Computed values

According to r2SCAN with spin–orbit coupling, ZrNbCo2 in P21/m has a μ_orb of Zr (spins ∥ [0.06 0 1]) of -0.001 μB, a μ_orb of Nb (spins ∥ [0.06 0 1]) of 0.000 μB, a μ_orb of Zr (spins ∥ [1 0 0.23]) of -0.010 μB and a μ_orb of Nb (spins ∥ [1 0 0.23]) of -0.011 μB.
According to DFT-r2SCAN, ScPtCu in Cmcm has an electric field gradient Vzz at Pt of -22.6 ×10²¹ V/m² and a Pt-site field-gradient asymmetry parameter of 0.74.
According to r2SCAN+rVV10, LaIrIn₂Te in P4/mmm has an absolute value of the nuclear quadrupole coupling constant of iridium of 1545 MHz and a highest nuclear quadrupole resonance frequency of iridium of 772 MHz.
At the DFT-r2SCAN level, 193Ir Mössbauer spectroscopy of Fe₅Ni₆Ir in Immm shows a ΔEQ(Ir) of 0.48 mm/s, an electric field gradient Vzz at Ir of 3.13 ×10²¹ V/m² and an Ir-site field-gradient asymmetry parameter of 0.06.
According to r2SCAN+rVV10, C12H15ClFN in P21 has a ⟨q_Bader⟩(C) of 0.07 e and a ⟨q_Bader⟩(H) of 0.11 e.
According to r2SCAN+rVV10, an AlGaAs₂ (001) [zincblende (100)]/PtP₂ (100) junction has an interfacial work of separation of 1.73 J/m2.
According to DFT-r2SCAN, barium hexatitanate in P1̄ has a hole polaron effective mass of 13 mₑ.
At the HSE06 with spin–orbit coupling level, positive charge carriers (holes) in cesium platinum iodide in Fm3̄m shows a thermopower at 300 K for a doping level of 1e+18 cm⁻³ of 625 uV/K, a thermopower at 300 K for a doping level of 1e+19 cm⁻³ of 427 uV/K, a thermopower at 300 K for a doping level of 1e+20 cm⁻³ of 238 uV/K and a thermopower at 300 K for a doping level of 1e+21 cm⁻³ of 96 uV/K.
At the DFT-r2SCAN level, CrGeOS in P1 shows a formation energy relative to the convex hull of 375 meV/atom, an atomisation energy per atom of 4.22 eV per atom and a mass per unit volume of 4.07 g/cm³.
According to DFT-r2SCAN, BaYFe2O5 in Pmma has a Néel temperature of 352 K, a mean-field estimate of the ordering temperature of 598 K, a Curie–Weiss temperature of -535 K, a width of the magnon spectrum of 81 meV, a spin-wave velocity along the fastest direction of 32 km/s and a lowest magnon velocity of 7.2 km/s. Experiment gives BaYFe2O5 (phase not stated) a Néel temperature of 430 K (approximate).
At the r2SCAN with spin–orbit coupling level, yttrium orthoferrite in P6₃/mmc shows a mL(Fe) with spins along the c direction of 0.020 μB and a Fe orbital moment for magnetization along the a axis of 0.016 μB.
According to r2SCAN+rVV10 and r2SCAN, Zn₃TeSe₂ in Cc has a hole polaron effective mass of 0.56 mₑ.